## bare Mo(110) slab, surface Mo atom (bonded to H and 10 Mo, and to C and Al of the adsorbate; 0.2 Å above the adsorbate-free surface's top heavy atom) beside intact adsorbed AlMe2(OiPr), adsorbed at an areal density of 0.89/nm²
RPBE ΔSCF on r²SCAN+rVV10 geometries results
remark: its lab check passed, but had no case like this; at best metastable, as a reacted form is lower
core-level Mo 3d5/2 binding energy (from the Fermi level, calibrated to one measured line): 227.89 eV
core-level Mo 3d5/2 binding-energy shift (relative to the substrate's own line): 0.00 eV